HSE run on Ag2 In3 Sn3 [C222] finished: formation energy = 0.09 eV per atom
BLYP run on Hf3 Mg1 Ni6 Ti2 [Immm] (remark: doubtful: it includes the strain energy of another functional's geometry) finished: formation energy = -0.41 eV per atom
vdW-DF2 run on Mn8FeCoPt6 [Fmmm] (remark: not the ground state; doubtful: it includes the strain energy of another functional's geometry) finished: formation energy = -0.08 eV per atom
LDA run on Co1 Ge2 La1 [Cmcm] (remark: doubtful: it includes the strain energy of another functional's geometry) finished: formation energy = -0.67 eV per atom